First-principles data

crystal  space group  theory  shear modulus G [GPa]  modulus of elasticity [GPa]
Hf3Ti3BeGe2  #189  r²SCAN  97  236